## monoclinic Bi2Ba2O2Se3 (space group C2/m, #12)
HSE06 + SOC results
undoped Seebeck coefficient along the best-conducting direction at 900 K: -417 μV K⁻¹
intrinsic Seebeck coefficient along the second most conductive axis at 900 K: 914 μV K⁻¹
undoped Seebeck coefficient along the third-best conducting direction at 900 K: 812 μV K⁻¹

## tetragonal AlGaP2 (space group I-42d, #122)
r2SCAN + SOC results
S_a (undoped, 900 K): -167 μV K⁻¹
Seebeck tensor component S_cc at 900 K without doping: -131 μV K⁻¹

## tetragonal Al3CuP2Se2 (space group P-4m2, #115)
HSE06 + SOC results
undoped Seebeck coefficient at 900 K: -505 μV K⁻¹

## orthorhombic Sr2LiGe3 (space group Fmmm, #69)
HSE06 + SOC results
S_a (undoped, 300 K): 5 μV K⁻¹
S_a (undoped, 600 K): -3 μV K⁻¹
S_a (undoped, 900 K): -14 μV K⁻¹
S_b (undoped, 300 K): 12 μV K⁻¹
S_b (undoped, 600 K): 25 μV K⁻¹
S_b (undoped, 900 K): 35 μV K⁻¹

## monoclinic Sc2CaTe4 (space group P2/m, #10)
HSE06 + SOC results
undoped Seebeck coefficient along the third-best conducting direction at 300 K: 106 μV K⁻¹
undoped Seebeck coefficient along the third-best conducting direction at 600 K: -33 μV K⁻¹
undoped Seebeck coefficient along the third-best conducting direction at 900 K: -78 μV K⁻¹

## rhombohedral Ba2PCl (space group R-3m, #166)
r2SCAN + SOC results
remark: The undoped crystal's own electrons and holes change the coefficient by 10 μV/K or more up to 10¹⁸ per cm³ at 900 K, and the second set's often at heavier doping and lower temperature too. Those values hang on the gap, and on giving electrons and holes the same relaxation time. r2SCAN usually makes a gap too narrow. HSE06 gives these bands a gap of 1.81 eV
S_a (undoped, 900 K): -704 μV K⁻¹
Seebeck tensor component S_cc at 900 K without doping: -799 μV K⁻¹

## tetragonal Ga2MgTe4 (space group I-4, #82)
r2SCAN + SOC results
undoped Seebeck coefficient at 900 K: -141 μV K⁻¹

## orthorhombic BrCl (space group Cmcm, #63)
r2SCAN + SOC results
S_a (undoped, 900 K): 691 μV K⁻¹
S_b (undoped, 900 K): -730 μV K⁻¹
Seebeck tensor component S_cc at 900 K without doping: 454 μV K⁻¹

## hexagonal BiTeCl (space group P6_3mc, #186)
r2SCAN + SOC results
remark: The undoped crystal's own electrons and holes change the coefficient by 10 μV/K or more up to 10¹⁸ per cm³ at 600 K and up to 10¹⁹ at 900 K, and the second set's often at heavier doping and lower temperature too. Those values, of which some even have their sign reversed, hang on the gap, and on giving electrons and holes the same relaxation time. r2SCAN usually makes a gap too narrow. HSE06 gives these bands a gap of 0.78 eV
undoped Seebeck coefficient at 300 K: -391 μV K⁻¹
undoped Seebeck coefficient at 600 K: -277 μV K⁻¹
undoped Seebeck coefficient at 900 K: -223 μV K⁻¹

## Sr2Ca2As2O (space group I4/mmm)
HSE06 + SOC results
undoped Seebeck coefficient at 900 K: -388 μV K⁻¹

## monoclinic Sb2OSe2 (space group C2/m, #12)
r2SCAN + SOC results
remark: The undoped crystal's own electrons and holes change the coefficient by 10 μV/K or more up to 10¹⁹ per cm³ at 900 K, and the second set's often at heavier doping and lower temperature too. Those values, of which some even have their sign reversed, hang on the gap, and on giving electrons and holes the same relaxation time. r2SCAN usually makes a gap too narrow. HSE06 gives these bands a gap of 1.35 eV
undoped Seebeck coefficient at 600 K: -631 μV K⁻¹
undoped Seebeck coefficient at 900 K: -479 μV K⁻¹

## hexagonal SnZnCa (space group P6_3/mmc, #194)
r2SCAN + SOC results
remark: The undoped crystal's own electrons and holes change the coefficient by 10 μV/K or more up to 10²⁰ per cm³ at 300 K, up to 10²⁰ at 600 K and up to 10²⁰ at 900 K, and the second set's often at heavier doping and lower temperature too. Those values, of which some even have their sign reversed, hang on the overlap, and on giving electrons and holes the same relaxation time. r2SCAN can close a real gap. HSE06 gives these bands no gap
S_a (undoped, 300 K): -31 μV K⁻¹
S_a (undoped, 600 K): -45 μV K⁻¹
S_a (undoped, 900 K): -48 μV K⁻¹
Seebeck tensor component S_cc at 300 K without doping: -46 μV K⁻¹
Seebeck tensor component S_cc at 600 K without doping: -109 μV K⁻¹
Seebeck tensor component S_cc at 900 K without doping: -113 μV K⁻¹

## tetragonal InO (space group I4/mmm, #139)
r2SCAN + SOC results
S_a (undoped, 600 K): -840 μV K⁻¹
S_a (undoped, 900 K): -560 μV K⁻¹
Seebeck tensor component S_cc at 600 K without doping: -108 μV K⁻¹
Seebeck tensor component S_cc at 900 K without doping: -73 μV K⁻¹

## rhombohedral Al8ZrC7 (space group R-3m, #166)
r2SCAN + SOC results
remark: The undoped crystal's own electrons and holes change the coefficient by 10 μV/K or more up to 10²⁰ per cm³ at 300 K, up to 10²¹ at 600 K and up to 10²¹ at 900 K, and the second set's often at heavier doping and lower temperature too. Those values, of which some even have their sign reversed, hang on the overlap, and on giving electrons and holes the same relaxation time. r2SCAN can close a real gap. HSE06 gives these bands a gap of 0.30 eV
S_a (undoped, 300 K): -77 μV K⁻¹
S_a (undoped, 600 K): -72 μV K⁻¹
S_a (undoped, 900 K): -65 μV K⁻¹

## chalcopyrite SnBeP2
HSE06 + SOC results
undoped Seebeck coefficient at 900 K: -16 μV K⁻¹

## tetragonal Hg2GeSiAs4 (space group I-4, #82)
r2SCAN + SOC results
remark: The undoped crystal's own electrons and holes change the coefficient by 10 μV/K or more up to 10¹⁹ per cm³ at 300 K, up to 10¹⁹ at 600 K and up to 10²⁰ at 900 K, and the second set's often at heavier doping and lower temperature too. Those values, of which some even have their sign reversed, hang on the gap, and on giving electrons and holes the same relaxation time. r2SCAN usually makes a gap too narrow
S_a (undoped, 300 K): -33 μV K⁻¹
S_a (undoped, 600 K): -36 μV K⁻¹
S_a (undoped, 900 K): -48 μV K⁻¹
Seebeck tensor component S_cc at 300 K without doping: -69 μV K⁻¹
Seebeck tensor component S_cc at 600 K without doping: -48 μV K⁻¹
Seebeck tensor component S_cc at 900 K without doping: -44 μV K⁻¹

## rhombohedral Sb2TeS2 (space group R-3m, #166)
r2SCAN + SOC results
remark: The undoped crystal's own electrons and holes change the coefficient by 10 μV/K or more up to 10¹⁸ per cm³ at 600 K and up to 10¹⁹ at 900 K, and the second set's often at heavier doping and lower temperature too. Those values, of which some even have their sign reversed, hang on the gap, and on giving electrons and holes the same relaxation time. r2SCAN usually makes a gap too narrow. HSE06 gives these bands a gap of 1.08 eV
undoped Seebeck coefficient at 600 K: -253 μV K⁻¹
undoped Seebeck coefficient at 900 K: -153 μV K⁻¹

## tetragonal In2SiTe (space group I-42d, #122)
r2SCAN + SOC results
remark: The undoped crystal's own electrons and holes change the coefficient by 10 μV/K or more up to 10¹⁸ per cm³ at 900 K, and the second set's often at heavier doping and lower temperature too. Those values hang on the gap, and on giving electrons and holes the same relaxation time. r2SCAN usually makes a gap too narrow. HSE06 gives these bands a gap of 0.98 eV
undoped Seebeck coefficient at 600 K: -449 μV K⁻¹
undoped Seebeck coefficient at 900 K: -317 μV K⁻¹

## AgP15 (space group P-1)
r2SCAN + SOC results
remark: The undoped crystal's own electrons and holes change the coefficient by 10 μV/K or more up to 10¹⁸ per cm³ at 900 K, and the second set's often at heavier doping and lower temperature too. Those values hang on the gap, and on giving electrons and holes the same relaxation time. r2SCAN usually makes a gap too narrow. HSE06 gives these bands a gap of 1.64 eV
undoped Seebeck coefficient along the best-conducting direction at 600 K: 432 μV K⁻¹
undoped Seebeck coefficient along the best-conducting direction at 900 K: 275 μV K⁻¹
intrinsic Seebeck coefficient along the second most conductive axis at 600 K: 245 μV K⁻¹
intrinsic Seebeck coefficient along the second most conductive axis at 900 K: 176 μV K⁻¹
undoped Seebeck coefficient along the third-best conducting direction at 600 K: -973 μV K⁻¹
undoped Seebeck coefficient along the third-best conducting direction at 900 K: -622 μV K⁻¹

## orthorhombic Ga2Ca5Sb6 (space group Pbam, #55)
HSE06 + SOC results
Seebeck tensor component S_cc at 300 K without doping: -31 μV K⁻¹
Seebeck tensor component S_cc at 600 K without doping: -16 μV K⁻¹
Seebeck tensor component S_cc at 900 K without doping: -2 μV K⁻¹

## PbS (space group Pm-3m)
r2SCAN + SOC results
remark: The undoped crystal's own electrons and holes change the coefficient by 10 μV/K or more up to 10²¹ per cm³ at 300 K, up to 10²¹ at 600 K and up to 10²¹ at 900 K, and the second set's often at heavier doping and lower temperature too. Those values hang on the overlap, and on giving electrons and holes the same relaxation time. r2SCAN can close a real gap. HSE06 gives these bands no gap
undoped Seebeck coefficient at 300 K: 45 μV K⁻¹
undoped Seebeck coefficient at 600 K: 70 μV K⁻¹
undoped Seebeck coefficient at 900 K: 81 μV K⁻¹

## orthorhombic SnLaBa2S5 (space group Cmc2_1, #36)
HSE06 + SOC results
undoped Seebeck coefficient at 300 K: 4 μV K⁻¹
undoped Seebeck coefficient at 600 K: 3 μV K⁻¹
undoped Seebeck coefficient at 900 K: 4 μV K⁻¹

## monoclinic Mg2Sr2As3 (space group C2/m, #12)
HSE06 + SOC results
undoped Seebeck coefficient at 600 K: -8 μV K⁻¹
undoped Seebeck coefficient at 900 K: 34 μV K⁻¹

## orthorhombic HgCu2GeTe2S2 (space group Fmm2, #42)
r2SCAN + SOC results
remark: The undoped crystal's own electrons and holes change the coefficient by 10 μV/K or more up to 10²⁰ per cm³ at 300 K, up to 10²⁰ at 600 K and up to 10²¹ at 900 K, and the second set's often at heavier doping and lower temperature too. Those values, of which some even have their sign reversed, hang on the overlap, and on giving electrons and holes the same relaxation time. r2SCAN can close a real gap. HSE06 gives these bands a gap of 0.40 eV
S_a (undoped, 300 K): 31 μV K⁻¹
S_a (undoped, 600 K): 40 μV K⁻¹
S_a (undoped, 900 K): 30 μV K⁻¹
S_b (undoped, 300 K): -67 μV K⁻¹
S_b (undoped, 600 K): -86 μV K⁻¹
S_b (undoped, 900 K): -88 μV K⁻¹

## rhombohedral BiAgSe2 (space group R-3m, #166)
r2SCAN + SOC results
remark: The undoped crystal's own electrons and holes change the coefficient by 10 μV/K or more up to 10¹⁸ per cm³ at 300 K, up to 10¹⁹ at 600 K and up to 10²⁰ at 900 K, and the second set's often at heavier doping and lower temperature too. Those values hang on the gap, and on giving electrons and holes the same relaxation time. r2SCAN usually makes a gap too narrow. HSE06 gives these bands a gap of 0.38 eV
S_a (undoped, 300 K): 26 μV K⁻¹
S_a (undoped, 600 K): 52 μV K⁻¹
S_a (undoped, 900 K): 73 μV K⁻¹
Seebeck tensor component S_cc at 300 K without doping: 457 μV K⁻¹
Seebeck tensor component S_cc at 600 K without doping: 383 μV K⁻¹
Seebeck tensor component S_cc at 900 K without doping: 293 μV K⁻¹